Calculated properties

| compound | symmetry | system | method | remark | result |
|---|---|---|---|---|---|
| bare anatase TiO2(101) | - | surface Ti atom (bonded to 5 O and H; 0.8 Å below the adsorbate-free surface's top heavy atom) beside intact adsorbed SiHMe3, coverage 0.86 per nm² | HSE06 ΔSCF on r2SCAN+rVV10 geometries | its lab check passed, but had no case like this; less sure for a transition metal in a compound | Ti 2p3/2 chemical shift referenced to the substrate's own Ti 2p3/2 line -0.17 eV |
| reaction W(C6H6)2* → W(cyclo[CCHCHCHCHCH])(C6H6)* + H* on W(110) | - | - | harmonic transition-state theory on RPBE//rev-vdW-DF2 | an adsorbate's ring lies on the surface, and has nearly left its metal | lg(k_rev/s⁻¹) at 300 °C, site-normalised, unit coverages -24.4 |
| (001)-oriented silicon with a chemisorbed hydrogen adlayer (2×1 reconstruction) | - | reaction Ga(CH3)3(g) + H* → Ga(CH3)2* + CH4(g) (exchange with a surface group; the two bonds swap partners) at a surface Ge atom next to Ge, cell area 2.36 nm² | transition-state theory on HSE06-D3(BJ)//r2SCAN+rVV10 | not checked against measurements | log10 of the gas-surface reaction rate per available site (s⁻¹) at a reactant partial pressure of 1 Torr and 400 °C -2.1; log10 of the gas-surface reaction rate per available site (s⁻¹) at a reactant partial pressure of 1 Torr and 600 °C -1.2; log10 of the gas-surface reaction rate per available site (s⁻¹) at a reactant partial pressure of 1 Torr and 800 °C -0.7; log10 of the gas-surface reaction rate per available site (s⁻¹) at a reactant partial pressure of 1 Torr and 1000 °C -0.3; common logarithm of the rate coefficient in s⁻¹ for reaction from the adsorbed state at T = 400 °C 5.1; common logarithm of the rate coefficient in s⁻¹ for reaction from the adsorbed state at T = 600 °C 6.6 |
| tungsten carbide (WC) | P6̄m2 | point defect Zr_W, chemical potentials bounded by the elemental phases or spontaneous vacancy formation, competing compounds not considered | PBEsol on r2SCAN geometries | not checked against measurements; may not be converged with the cell's size | Zr impurity formation energy in the W-rich limit, referenced to bulk Zr 1.08 eV; Zr impurity formation energy in the C-rich limit, referenced to bulk Zr 0.59 eV |
| aqueous conversion of [Zr(C6H5O)(OH)(H2O)6]²⁺ (dodecahedral, singlet, ligand bound by 1 phenolic O) to [Zr(C6H5O)(OH)(H2O)5]²⁺ (pentagonal bipyramidal, singlet, ligand bound by 1 phenolic O) | - | balanced by liquid water; ligand, in any protonation state: phenolate | LC-ωPBE-D3(BJ)/SMD//B3LYP-D4 with no outer waters | not checked against measurements | standard Gibbs energy change (ΔG°, 25 °C) 6.6 kJ/mol |
| reaction HfCp2N* → HfCpN* + (Cp)* on Hf/N-terminated HfN(100) | - | - | harmonic transition-state theory on RPBE//rev-vdW-DF2 | - | lg(k_rev/s⁻¹) at 300 °C, site-normalised, unit coverages 8.0 |
| substitutional In on the Ta site in amorphous TaC | - | averaged over sites | r2SCAN | not checked against measurements; a learned potential made the glass | formation energy of the substitutional atom, bulk In and Ta references 3.46 eV |
| beta-silicon nitride | P6₃/m | point defect Agᵢ, charge -2, spin 1/2, about Cs symmetry, nucleus: Si with 4 N at 1.80 to 1.92 Å and 1 Si at 2.37 Å, with the most spin, mean of 2 alike | PBEsol on HSE06 geometries | this charge is never the stable one; the isotropic part lacks core polarization | isotropic HFCC of ²⁹Si -163 MHz; anisotropic HF interaction constant b for ²⁹Si (defined by A∥ = a + 2b) -20.2 MHz |
| the gas-phase ligand exchange Ni(CH2CHCH2)Cp + SiH(CH3)3 → NiHCp + Si(CH2CHCH2)(CH3)3 | - | - | ωB97X-D3(BJ) | - | ΔrS(298 K, 1 bar) 51.2 J/(mol K); change in zero-point energy on reaction -8.7 kJ/mol |
| amorphous 2:1:3 indium-gallium-zinc oxide | - | O atom (bonded to 1 In, 2 Ga and 1 Zn; 3.34 Å from the defect) at two interstitial H from a split H2 (charge 0; as one H on metal and a hydroxyl; the metals nearest to either H are Zn at 1.7 Å, Zn at 1.8 Å, Zn at 2.2 Å, In at 2.6 Å and In at 2.8 Å) | r2SCAN | such values missed their lab check; a learned potential made the glass | ¹⁷O C_Q 3.49 MHz; electric field gradient asymmetry parameter 0.70 |
| ZnO (P63mc) with Bi on 6.25% of the Zn sites (2.6×10²¹ cm⁻³) | - | periodic array of neutral dopants, at the undoped r2SCAN lattice, no spin-orbit coupling | HSE06 on r2SCAN geometries | not checked against measurements | average energy of the Bi p states in the conduction band above the VB edge 5.17 eV; bottom of the Bi p level in the conduction band (above the valence band edge) 4.84 eV; top of the Bi-p-derived conduction-band states above the valence band maximum 5.80 eV; occupation of the Bi p-like state in the conduction band 0.0 %; share on Bi of the Bi p level in the conduction band 38 % |
| clean α-Al₂O₃(11̄02) slab | - | O atom (in C2H3O2; bonded to C, and to Al of the surface; accepting an H bond from O; one of 2 alike) of reacted acetic acid (split into C2H3O2 (on Al) and H (on O)), coverage = 0.82/nm2 | PBEsol ΔSCF on r2SCAN+rVV10 geometries | not checked against measurements; other products may be lower | O 1s core-level shift (CLS) from the line of O bound to C in gas-phase AcOH -0.46 eV |
| zircon-type hafnium silicate | - | V_O-F_O, charge -2, spin 1/2, about Cs symmetry, nucleus: O with 1 Si at 1.62 Å and 2 Hf at 2.11 to 2.25 Å, 3.91 Å from the atom with the most spin, mean of 2 alike | DD-PBE0 on HSE06 geometries | - | a_iso(¹⁷O) -10.4 MHz; ¹⁷O anisotropic hfi parameter (A∥ − a)/2 -1.45 MHz; ∫(ρ↑ − ρ↓) dV over the atom's Voronoi cell 0.022 electrons |
| tetragonal SrTiO3 | I4/mcm | Ru on Ti's site, net spin 2 μB at charge +2 and 3 μB at charge +1 | HSE06 | depends on the cell's size; may include a distortion of the host itself; such values missed their lab check | Franck–Condon energy EFC in final charge state +2, from the ground-state geometry of initial charge state +1 0.77 eV; dimensionless Huang–Rhys coupling constant S for the defect relaxing in charge state +2 from its charge +1 geometry 15; ħΩ (charge +2, +2/+1 configuration coordinate) 40 meV; Franck–Condon energy EFC in final charge state +1, from the ground-state geometry of initial charge state +2 0.84 eV; dimensionless Huang–Rhys coupling constant S for the defect relaxing in charge state +1 from its charge +2 geometry 16; ħΩ (charge +1, +2/+1 configuration coordinate) 42 meV |
| bare p(2×2) buckled-dimer (100) surface of germanium modified by adding 4.7 HCl per square nanometer | - | recoil ejection of H from the surface, single recoil event of 3.377 eV, H knocked outward at 0° to the surface normal, starting 0.50 Å below the highest atom, 1 H-Ge bond to the substrate, 1.28 nm² supercell at 0 K | r2SCAN molecular dynamics | - | atomic-sphere-projected spin magnetic moment of the hydrogen at 2.26 fs into the trajectory 0.00 Bohr magnetons; atomic-sphere-projected spin magnetic moment of the hydrogen at 5.41 fs into the trajectory 0.25 Bohr magnetons; atomic-sphere-projected spin magnetic moment of the hydrogen at 10.36 fs into the trajectory 0.34 Bohr magnetons; atomic-sphere-projected spin magnetic moment of the hydrogen at 17.68 fs into the trajectory 0.37 Bohr magnetons |
| bare cubic TaN(100), distorted | - | Si atom (in ClSi; bonded to Cl, and to 2 N of the surface) of reacted SiCl2 (split into ClSi (on N and Ta) and Cl (on Ta)), coverage 0.65 per nm² | RPBE ΔSCF on r2SCAN+rVV10 geometries | not checked against measurements; the thin slab distorts; the surface is metastable, as it has a lower form; includes a rearrangement of the slab; the slab is probably too thin, so it may be 0.4 eV off; other products may be lower | EB(Si 2p3/2) + Φ(adsorbate-free surface) − EB(Si 2p3/2 of Si bonded to 2 Cl in gas-phase SiCl₂) -5.42 eV |